DFT results

| crystal | space group | method | remark | mixing energy relative to La2FeRhGe4 and La2RuRhGe4 in the Amm2 structure [meV atom⁻¹] |
|---|---|---|---|---|
| Rh2RuFeLa4Ge8 | Cm | LAK | doubtful: it includes the strain energy of another functional's geometry | -1.439 |